Relaxed structures from a DFT study of the aqueous cleavage of the Ge-Ge bond of Ge(OH)2F-GeH3 (a cluster model of germanium) by HF2⁻; 3 further explicit waters

They can include metastable forms and fragments. Learned potentials proposed many of the starting structures.

The reactants' complex (3 F, 2 Ge, 12 H and 5 O atoms, charge -1, singlet), relaxed in B3LYP-D4 in a continuum of water:
22
pbc="F F F"
O 0.542 1.902 -1.004
Ge 1.549 0.448 -0.802
O 0.592 -1.039 -1.024
F 1.882 0.437 0.991
Ge 3.668 0.478 -1.995
F -3.54 -1.834 -1.913
F -1.98 -0.971 -0.371
O -1.548 -1.736 2.147
O -1.738 1.588 0.425
O -0.347 0.709 2.697
H -0.32 1.839 -0.503
H -0.365 -0.967 -0.772
H 4.414 -0.806 -1.613
H 3.346 0.526 -3.493
H 4.421 1.732 -1.534
H -1.783 -1.513 1.214
H -1.947 0.685 0.094
H 0.495 0.631 2.21
H -1.311 1.41 1.296
H -2.875 -1.466 -1.253
H -0.761 -0.182 2.606
H -2.396 -1.873 2.596

The products' complex (3 F, 2 Ge, 12 H and 5 O atoms, charge -1, singlet), relaxed in B3LYP-D4 in a continuum of water:
22
pbc="F F F"
O 0.436 -0.297 1.661
Ge 2.094 -0.389 0.986
O 2.773 0.736 -0.238
F 2.707 0.646 2.366
Ge -3.124 -1.085 0.44
F 1.514 -1.479 -0.401
F 3.129 -1.728 1.534
O 0.66 1.855 -1.75
O -0.253 -0.728 -2.347
O -0.747 2.146 0.676
H 0.334 -1.071 -1.64
H 3.241 1.461 0.209
H -1.82 -1.898 0.552
H -4.32 -2.053 0.473
H -3.216 -0.099 1.615
H -0.395 1.351 1.125
H -0.308 2.115 -0.204
H 0.257 1.016 -2.07
H -1.15 -0.832 -1.995
H 1.464 1.544 -1.282
H -0.158 -0.899 1.181
H -3.119 -0.312 -0.891

An intermediate (3 F, 2 Ge, 12 H and 5 O atoms, charge -1, singlet), relaxed in B3LYP-D4 in a continuum of water:
22
pbc="F F F"
O 2.859 -1.112 -1.411
Ge 1.286 -0.578 -0.689
O 1.009 -1.297 0.974
F 2.199 0.871 0.223
Ge -0.245 0.951 -1.812
F 0.472 -2.153 -1.435
F -2.781 -0.356 1.227
O 0.503 2.509 1.514
O -2.231 -2.185 -0.839
O -0.739 0.225 2.32
H 3.553 -0.482 -1.163
H -0.07 -0.382 1.897
H 0.521 2.238 -2.163
H -1.411 1.284 -0.87
H -0.778 0.287 -3.093
H -1.894 -0.069 1.705
H 0.011 3 0.838
H 1.173 1.988 1.01
H -1.274 -2.168 -1.045
H -2.355 -1.526 -0.129
H -0.414 1.13 2.069
H 0.605 -2.174 0.872

An intermediate (3 F, 2 Ge, 12 H and 5 O atoms, charge -1, singlet), relaxed in B3LYP-D4 in a continuum of water:
22
pbc="F F F"
O -0.913 -0.105 2.349
Ge -0.408 -1.114 0.883
O -1.121 0.692 -0.336
F -2.192 -1.67 0.777
Ge 0.28 -2.071 -1.262
F 0.101 -2.569 1.919
F 1.343 -0.269 1.123
O 0.821 2.083 -1.639
O -2.442 2.02 1.731
O 2.931 0.534 -0.832
H -3.384 1.795 1.76
H -1.612 1.323 0.235
H 0.315 -1.014 -2.382
H -0.7 -3.191 -1.672
H 1.689 -2.683 -1.118
H 3.078 -0.22 -1.423
H 0.683 2.009 -2.596
H -0.41 1.212 -0.796
H -1.971 1.227 2.101
H 1.633 1.548 -1.452
H -0.11 0.295 2.717
H 2.39 0.169 -0.088

An intermediate (3 F, 2 Ge, 12 H and 5 O atoms, charge -1, singlet), relaxed in B3LYP-D4 in a continuum of water:
22
pbc="F F F"
O -2.11 0.533 1.454
Ge -1.347 -1.105 1.292
O 0.408 -1.3 1.048
F -2.388 -2.547 1.363
Ge 1.866 -1.446 -1.969
F -1.712 -1.023 -0.524
F -1.138 -1.207 3.11
O 1.628 1.175 1.252
O -0.489 2.226 0.276
O -0.727 1.06 -1.97
H 0.403 1.894 0.678
H 0.694 -1.426 0.094
H 1.621 -2.34 -3.275
H 3.456 -1.399 -2.144
H 1.64 -0.056 -2.757
H -0.528 1.839 -0.688
H 1.814 1.429 2.17
H 1.291 0.246 1.294
H -1.191 1.688 0.769
H -1.133 0.254 -1.576
H -2.202 0.759 2.395
H 0.143 0.748 -2.293

An intermediate (3 F, 2 Ge, 12 H and 5 O atoms, charge -1, singlet), relaxed in B3LYP-D4 in a continuum of water:
22
pbc="F F F"
O -0.477 -1.014 -0.791
Ge -0.831 0.597 -1.819
O 0.05 1.723 -0.788
F -1.335 1.902 -2.964
Ge 2.634 -1.78 -0.522
F -0.028 -0.246 -3.159
F -2.558 0.276 -1.477
O -3.289 0.839 1.211
O -1.064 -0.71 1.705
O 1.247 0.812 1.524
H 1.986 0.216 1.286
H 0.467 1.321 0.014
H 3.253 -3.16 -0.023
H 3.252 -0.911 0.68
H 3.798 -1.435 -1.552
H -3.184 0.769 0.244
H -1.849 -0.112 1.658
H -0.295 -0.124 1.877
H 0.523 -1.305 -0.784
H -3.184 1.784 1.403
H -0.751 -0.947 0.197
H 1.635 1.505 2.08
